First-principles data

N-terminated ε-TaN(10-11) with In in place of one N atom 4.8 Å below the surface; rev-vdW-DF2 (remark: metastable, as a structure with a displaced host atom lies over 1 eV lower); height of In above the clean surface's top atoms: -4.66 Å; displacement of In from the lattice site: 0.51 Å; distance from In to the nearest Ta: 2.39 Å; distance from In to the nearest N: 2.72 Å; Bader charge of In: -0.60 e; largest displacement of a host atom: 0.68 Å